DFT results

Cr2GeTe6 [P-31m] / r2SCAN+rVV10 / Cr spin moment magnitude (with SOC): 3.08 Bohr magnetons / Te spin moment magnitude (with SOC): 0.16 Bohr magnetons
In8RhU2 [P4/mmm] / r²SCAN / U spin moment magnitude (with SOC): 2.46 Bohr magnetons
Li2SiO3 [Cmc21] / r²SCAN / mean Bader basin volume V_Bader of Li: 3.0 Å3 / mean Bader basin volume V_Bader of Si: 2.8 Å3 / mean Bader basin volume V_Bader of O: 16.5 Å3
FrSnBr3 [Pm-3m] / r2SCAN+rVV10 / electron DOS mass m_de: 0.76 m_0 / effective density of states for electrons at room temperature: 1.7e+19 cm⁻³ / splitting between the lowest and second-lowest conduction bands: 0.00 eV / m_h: 0.057 m_0 / hole DOS effective mass: 0.050 m_0 / effective DOS N_v (T = 300 K): 2.8e+17 cm⁻³
FrPN2 [C2/c] / r²SCAN / number of 3p electrons per phosphorus atom in filled states: 1.3 / DOS-weighted average of E − E_VBM over occupied P 3p states: -5.89 eV / number of 2p electrons per nitrogen atom in filled states: 4.4 / DOS-weighted average of E − E_VBM over occupied N 2p states: -3.29 eV
Ba3Si6O12N2 [P-3] / r2SCAN shifted to the HSE06 gap / ordinary index n_o at 589 nm (E ⊥ c): 1.71 / n (E ∥ c, λ = 589 nm): 1.72
YO4N [Pcca] / r2SCAN+rVV10 / hole eff. mass (c direction): 1.6 m_0 / a-axis hole effective mass: 1.8 m_0
NiP3O9 [P-1] / r2SCAN+U / theoretical band-gap energy: 0.63 eV
Rb2HgPdI6 [I4/mmm] / r2SCAN+rVV10 / energy above the convex hull: 35 meV/atom / E_coh per atom: 2.40 eV atom⁻¹ / calculated density: 5.15 g cm⁻³ / formation enthalpy with spin-orbit coupling: -0.836 eV atom⁻¹
Ru2Ba5O10 [C2221] / r²SCAN / mean Bader basin volume V_Bader of Ba: 23.4 Å3 / mean Bader basin volume V_Bader of Ru: 9.7 Å3 / mean Bader basin volume V_Bader of O: 14.1 Å3
GaSb2O6 [P42/mnm] / HSE06 / theoretical band-gap energy: 0.00 eV
InAuPdBa [R3m] / r²SCAN / C11: 104 GPa / C12: 54.6 GPa / C13: 29.2 GPa / C33: 68.2 GPa / C44: 15.8 GPa / C14: -1.6 GPa